gas-phase negative ion formation via e⁻ + SnF4 → SnF3⁻ + F by r²SCAN-D4//ωB97X-D3(BJ) (remark: not checked against measurements) → thermochemical threshold energy at 0 K 0.49 eV